First-principles data

Na2GeN2 (space group I4/mmm) was studied in GAM, where its shear modulus (VRH average) equals 17.99 GPa, its VRH Young's modulus equals 45.99 GPa and its Poisson's ratio (Voigt–Reuss–Hill average) equals 0.278.
BaSb<sub>2</sub>Sr<sub>2</sub> (space group P-3m1) was studied in MS2, where its calculated bandgap equals 0.56 eV.
N<sub>3</sub>ScTi<sub>2</sub> (space group P-3m1) was studied in r²SCAN+SOC, where its DOS near E<sub>F</sub> (about ±0.2 eV) equals 0.320 states/eV per atom.
Within EAM (force field), Co<sub>4</sub>PdPt<sub>3</sub> (space group I4/mmm) (remark: without LO-TO splitting) is found to have an ω<sub>max</sub>(Γ) of 266 cm^-1.
Within optB88-vdW, NaScSe<sub>2</sub> (space group R3m) is found to have a calculated bandgap of 1.48 eV.
Within DFT-PBEsol, BaF<sub>6</sub>V (space group R-3m) is found to have an elastic constant C<sub>44</sub> of 13.31 GPa, a maximum site-projected spin moment of 0.824 μ_B, a Poisson's ratio (Voigt–Reuss–Hill average) of 0.349, an isotropic aggregate V<sub>P</sub> of 4.259 km/s, a S-wave velocity of the polycrystalline material of 2.051 km/s and a Debye temperature (elastic) of 285.7 K.
Ba3BeN2Se (space group P4/mmm) was studied in hybrid DFT (HSE06), where its V/N equals 25.5 Å3/atom.
ordered PbSe<sub>0.5</sub>S<sub>0.25</sub>Te<sub>0.25</sub> (space group Cmmm) was studied in DFT (r2SCAN), where its highest Γ-point phonon frequency of the simulation cell equals 165.9 cm^-1.
Within r²SCAN+rVV10, CoMo<sub>3</sub> (space group Pm-3n) is found to have a total magnetic moment per atom of 0.54 μB/atom.
Within WC, O<sub>12</sub>Ta<sub>2</sub>Y<sub>5</sub> (space group C2/m) (remark: doubtful: a missing or small moment may come from starting with too little spin, or none) is found to have a DOS near E<sub>F</sub> (about ±0.4 eV) of 0.069 states/eV per atom.
Within DFT (r2SCAN), Ga<sub>2</sub>Hf<sub>2</sub>VZn<sub>2</sub>Zr (space group C222) is found to have a crystal density of 9.434 g/cm³, a mean NN distance of 2.809 Å, a unit-cell edge length a of 5.826 Å, a lattice parameter b of 7.856 Å, a cell parameter along the c axis of 5.918 Å and a mean Zr–neighbor distance (12 nearest neighbors) of 2.919 Å.
InNbRbTe<sub>4</sub>Tl (space group I222) (on the lattice of CsTlInNbTe4) was studied in PBE0, where its calculated minimum direct band gap equals 2.495 eV.
BiLaZr (space group P4/nmm) was studied in HSEsol, where its lowest q = 0 optical phonon frequency ν<sub>opt</sub> (minus sign if imaginary) equals 65.59 cm^-1.
SSbSc (space group P4/nmm) was studied in SOGGA, where its DOS near E<sub>F</sub> (about ±0.2 eV) equals 0.353 states/eV per atom, its shear modulus (VRH average) equals 47.78 GPa, its VRH Young's modulus equals 116.4 GPa, its elastic constant C<sub>11</sub> equals 169.8 GPa, its elastic constant C<sub>12</sub> equals 51.07 GPa and its elastic constant C<sub>13</sub> equals 18.43 GPa.
CoGe<sub>2</sub>Ir (space group Pmn2<sub>1</sub>) (+2% uniaxial strain along [010]) was studied in DFT (r2SCAN), where its first-shell Ir bond distance (max.) equals 3.046 Å and its mean ε<sub>trans</sub> equals -1.049 %.
ordered CdSn<sub>0.5</sub>Ge<sub>0.5</sub>N<sub>2</sub> (space group I-4) was studied in DFT-PBEsol, where its formation energy equals 0.05 eV/atom.
NbS<sub>2</sub>Se<sub>2</sub>W (space group Amm2) was studied in HSE06+D3(BJ), where its V/N equals 18.5 Å3/atom.
Within hybrid DFT (HSE06), AuCu<sub>2</sub>Nb<sub>3</sub>Zn<sub>6</sub> (space group Cmmm) is found to have a formation energy of -0.14 eV/atom.
GeHf<sub>2</sub>O<sub>8</sub>Zr (space group C222) was studied in DFT (r2SCAN), where its crystal density equals 6.828 g/cm³, its mean NN distance equals 1.974 Å, its unit-cell edge length a equals 5.528 Å, its lattice parameter b equals 10.30 Å, its cell parameter along the c axis equals 5.544 Å and its mean Zr-site bond distance (CN = 6) equals 2.087 Å.
Within EAM (force field), Cu<sub>2</sub>Pd<sub>3</sub>Pt<sub>3</sub> (space group Immm) is found to have a V/N of 13.9 Å3/atom.
ZnAl2Te4 (space group P-42m) was studied in DD-r²SCANH, where its calculated bandgap equals 2.63 eV.
Within vdW-DF3-opt2, Cu3VS3Se (space group R3m) (-0.75% uniaxial strain along [11-20]) is found to have a V/N of 19.4 Å3/atom.
Al<sub>2</sub>B<sub>2</sub>InN<sub>5</sub> (space group Imm2) (+3% uniaxial strain along [001], other dimensions held) was studied in MACE-MPA-0+D3(BJ) (machine-learned potential) (remark: without LO-TO splitting), where its ω<sub>max</sub>(Γ) equals 869 cm^-1.
Within DFT-PBEsol, GdO<sub>4</sub>Sb (space group P2/c) is found to have a Debye temperature (elastic) of 438.6 K.
ordered Zn<sub>2</sub>PdGa<sub>0.5</sub>Al<sub>0.5</sub> (space group P-6m2) was studied in hybrid DFT (HSE06) (remark: doubtful: it includes the strain energy of another functional's geometry), where its formation energy equals -0.47 eV/atom.
Within PET-MAD-S 1.6 (machine-learned potential), Zr4Hf4SiGe3 (space group I4mm) (on the lattice of Zr4Ti4SiGe3) is found to have a lowest q = 0 optical phonon frequency ν<sub>opt</sub> (minus sign if imaginary) of 69.49 cm^-1.
TiPtCuZn (space group I-4m2) was studied in vdW-DF, where its formation energy equals -0.55 eV/atom.
ordered Rb<sub>0.5</sub>K<sub>2.5</sub>P (space group P3m1) (+1.5% biaxial strain in the (0001) plane, other dimensions held) was studied in Hartree-Fock (remark: without LO-TO splitting), where its ω<sub>max</sub>(Γ) equals 182 cm^-1.
AgPdPtSb (space group F-43m) was studied in hybrid DFT (HSE06), where its formation energy equals -0.36 eV/atom.
ordered AgBTeS<sub>0.5</sub>Se<sub>0.5</sub> (space group C2) was studied in PET-OMat-S (machine-learned potential) (remark: doubtful: the cell is unstable against strain in DFT), where its shear modulus (VRH average) equals 17.08 GPa, its VRH Young's modulus equals 46.86 GPa, its Poisson's ratio (Voigt–Reuss–Hill average) equals 0.372, its isotropic aggregate V<sub>P</sub> equals 3.744 km/s, its S-wave velocity of the polycrystalline material equals 1.691 km/s and its Debye temperature (elastic) equals 205.9 K.
ordered Mg<sub>0.5</sub>Zn<sub>0.5</sub>La<sub>2</sub> (space group P4/mmm) was studied in PET-MAD-S 1.6 (machine-learned potential), where its V/N equals 31.2 Å3/atom.
Within rVV10, ordered TaSnS<sub>3.5</sub>Se<sub>0.5</sub> (space group P3m1) is found to have a B<sub>0</sub> of 41 GPa.